[PET-MAD-S 1.6 (machine-learned potential)] IrSb [Fm-3m] (remark: without LO-TO splitting): top optical phonon = 81 cm-1
[HSE06 hybrid DFT] Sc4Pt3In [R-3m] (remark: without LO-TO splitting): top optical phonon = 252 cm-1
[DFT (PBEsol)] MgZrPd2 [P63/mmc] (remark: without LO-TO splitting): top optical phonon = 322 cm-1
[SevenNet-l3i5 (machine-learned potential)] Cd2Zn2S3Te [R3m] (remark: without LO-TO splitting): top optical phonon = 309 cm-1
[MACE-MPA-0 (machine-learned potential)] Pd₂AuBi₄ [R-3m] (remark: without LO-TO splitting): top optical phonon = 126 cm-1
[HSE06 hybrid DFT] Ti₄Al₃ [P6/mmm] (remark: without LO-TO splitting): top optical phonon = 502 cm-1
[PET-MAD-S 1.6 (machine-learned potential)] Pb₃Hg₂S₄Te [R3m] (remark: without LO-TO splitting): top optical phonon = 231 cm-1
[PET-OMat-S (machine-learned potential)] Hf2WCo3AlGe2 [Pm] (remark: without LO-TO splitting): top optical phonon = 399 cm-1
[DFT (PBEsol)] Ca₂ScPd₄Ge₃ [P-4m2] (remark: without LO-TO splitting): top optical phonon = 254 cm-1
[PET-MAD-S 1.6 (machine-learned potential)] RbInP [C2/m] (remark: without LO-TO splitting): top optical phonon = 264 cm-1
[PET-OMat-S (machine-learned potential)] Rh₂ZnPtBi₈ [I4/mmm] (remark: without LO-TO splitting): top optical phonon = 122 cm-1
[DFT (PBEsol)] Bi₃RuTi₂O₉ [P-3m1] (remark: without LO-TO splitting): top optical phonon = 739 cm-1